Computed values

| compound | symmetry | theory | bulk elastic modulus [GPa] |
|---|---|---|---|
| monoclinic Ga2Se5 | #12 | r2SCAN+D3(BJ) | 23 |
| Ti2PtSi2 | P4/mbm | hybrid DFT (HSE06) | 188 |
| monoclinic Pd8Ag5Au | #12 | PET-OMAD-S (machine-learned potential) | 154 |
| cubic Co4GaSe8 | #216 | PET-OMat-S (machine-learned potential) | 60 |
| rhombohedral Mg2Cd3S3Se2 | #160 | PET-MAD-S 1.6+D3(BJ) (machine-learned potential) | 56 |
| rhombohedral IrNiSi4 | #166 | SevenNet-l3i5 (machine-learned potential) | 140 |
| tetragonal SrIr2As2 | #139 | PET-OMat-S (machine-learned potential) | 85 |
| rhombohedral Ti3VCN3 | #160 | DFT-PBEsol | 303 |
| tetragonal SrMg2SnSi | #107 | DFT-PBEsol | 47 |
| trigonal Pd2Ag7 | #162 | DFT-PBEsol | 136 |
| rhombohedral Hf2ZnC | #166 | PET-MAD-S 1.6 (machine-learned potential) | 119 |
| Zr2Hf4SeS | Amm2 | PET-OMat-S (machine-learned potential) | 118 |